First-principles data

gas-phase reaction SnH3I → SnH2I + H by PBE0-D3(BJ) -> bond dissociation enthalpy (BDE) at 298 K 292.4 kJ/mol, ΔrS(298 K, 1 bar) 125 J/(mol K)
gas-phase reaction SBr2 → SBr + Br by ωB97M(2)//PBE0-D3(BJ) (remark: not checked against measurements) -> bond dissociation enthalpy (BDE) at 298 K 201.6 kJ/mol
gas-phase reaction SiCl2(NMe2)2 → SiCl(NMe2)2 + Cl by CCSD(T)//PBE0-D3(BJ) -> bond dissociation enthalpy (BDE) at 298 K 475.7 kJ/mol
gas-phase reaction ZnMe(NHEt) → ZnMe + NHEt by CCSD(T)//PBE0-D3(BJ) (remark: not checked against measurements) -> bond dissociation enthalpy (BDE) at 298 K 338.6 kJ/mol
the gas-phase reaction IrCp(CO)(PMe3) → IrCp(CO) + PMe3 by r2SCAN-D4//PBE0-D3(BJ) (remark: not checked against measurements; a ground state's spin is unsure) -> bond dissociation enthalpy (BDE) at 298 K 296.0 kJ/mol
gas-phase reaction SeHMe → SeH + Me by CCSD(T)//PBE0-D3(BJ) -> bond dissociation enthalpy (BDE) at 298 K 262.4 kJ/mol
the gas-phase reaction V(NtBu)(OMe)3 → V(NtBu)(OMe)2 + OMe by CCSD(T)//PBE0-D3(BJ) (remark: not checked against measurements) -> bond dissociation enthalpy (BDE) at 298 K 365.7 kJ/mol
gas-phase reaction Mn(C5Me5)2 → Mn(C5Me5) + C5Me5 by ωB97M(2)//PBE0-D3(BJ) (remark: not checked against measurements; the functionals disagree widely; far from the other functionals) -> bond dissociation enthalpy (BDE) at 298 K 438.1 kJ/mol
the gas-phase reaction GeCl3(StBu) → GeCl3 + StBu by ωB97M(2)//PBE0-D3(BJ) (remark: not checked against measurements) -> bond dissociation enthalpy (BDE) at 298 K 307.9 kJ/mol
gas-phase reaction Hf(OMe)4(NH2Me) → Hf(OMe)4 + MeNH2 by CCSD(T)//PBE0-D3(BJ) (remark: not checked against measurements) -> bond dissociation enthalpy (BDE) at 298 K 70.6 kJ/mol
gas-phase reaction Pt(CO)3(PMe3) → Pt(CO)3 + PMe3 by r2SCAN-D4//PBE0-D3(BJ) (remark: not checked against measurements) -> bond dissociation enthalpy (BDE) at 298 K 121.5 kJ/mol
gas-phase reaction WOF4(CO) → WOF4 + CO by PBE0-D3(BJ) (remark: this method missed its lab check) -> bond dissociation enthalpy (BDE) at 298 K 30.2 kJ/mol, ΔrS(298 K, 1 bar) 135 J/(mol K)
the gas-phase reaction GaF3(NMe3) → GaF3 + NMe3 by r2SCAN-D4//PBE0-D3(BJ) (remark: this method missed its lab check) -> bond dissociation enthalpy (BDE) at 298 K 183.1 kJ/mol
the gas-phase reaction Ta(iPr)Cl4 → TaCl4 + iPr by r2SCAN-D4//PBE0-D3(BJ) -> bond dissociation enthalpy (BDE) at 298 K 183.9 kJ/mol
gas-phase reaction SnMe3(SiH3) → SnMe3 + SiH3 by ωB97M(2)//PBE0-D3(BJ) -> bond dissociation enthalpy (BDE) at 298 K 283.6 kJ/mol
gas-phase reaction ZrF2(OH)2 → ZrF(OH)2 + F by CCSD(T)//PBE0-D3(BJ) (remark: not checked against measurements) -> bond dissociation enthalpy (BDE) at 298 K 646.4 kJ/mol
the gas-phase reaction Bi(OiPr)3 → Bi(OiPr)2 + OiPr by CCSD(T)//PBE0-D3(BJ) (remark: not checked against measurements) -> bond dissociation enthalpy (BDE) at 298 K 289.2 kJ/mol
gas-phase reaction In(OEt) → In + OEt by CCSD(T)//PBE0-D3(BJ) (remark: not checked against measurements; spin-orbit coupling is treated only roughly) -> bond dissociation enthalpy (BDE) at 298 K 337.3 kJ/mol
the gas-phase reaction CoI2 → CoI + I by r2SCAN-D4//PBE0-D3(BJ) (remark: spin-orbit coupling is treated only roughly) -> bond dissociation enthalpy (BDE) at 298 K 294.9 kJ/mol
gas-phase reaction WCl5(OtBu) → WCl5 + OtBu by ωB97M-V//PBE0-D3(BJ) (remark: not checked against measurements; unsure, as CCSD(T) disagrees; spin-orbit coupling is treated only roughly) -> bond dissociation enthalpy (BDE) at 298 K 262.5 kJ/mol, ΔG_rxn at 298 K and 1 bar 206 kJ/mol, ΔG_rxn at 500 K and 1 bar 167 kJ/mol, ΔG_rxn at 700 K and 1 bar 128 kJ/mol
gas-phase reaction CoCl2(NH2Me) → CoCl2 + MeNH2 by r2SCAN-D4//PBE0-D3(BJ) (remark: this method missed its lab check) -> bond dissociation enthalpy (BDE) at 298 K 117.6 kJ/mol
the gas-phase reaction CrF2 → CrF + F by PBE0-D3(BJ) -> bond dissociation enthalpy (BDE) at 298 K 482.7 kJ/mol, ΔrS(298 K, 1 bar) 114 J/(mol K)
gas-phase reaction Si(NHtBu)(OMe)3 → Si(OMe)3 + NHtBu by ωB97M(2)//PBE0-D3(BJ) (remark: not checked against measurements) -> bond dissociation enthalpy (BDE) at 298 K 464.7 kJ/mol
gas-phase reaction BiCl2(NHMe) → BiCl2 + NHMe by CCSD(T)//PBE0-D3(BJ) (remark: not checked against measurements) -> bond dissociation enthalpy (BDE) at 298 K 213.3 kJ/mol